Calculated properties

Formula	Case	Theory	Remark	min. E_seg, E(most stable segregation site) − E(most stable site in bulk W) [eV]
Si at the Σ13 (510)[001] symmetric tilt grain boundary in bcc W	1.3 solute atoms per nm²	RPBE	the same calculation in r2SCAN missed its lab check	-1.89